When SrCaHfAlO6 (F-43m) (-3% biaxial strain in the (001) plane) is calculated with MACE-MPA-0 (machine-learned potential), the mean atomic volume is 11.9 Å^3/atom.
When Li$_2$Sc$_2$SiGe$_3$O$_{12}$ (#1) is calculated with PBE, the mean atomic volume is 12.3 Å^3/atom.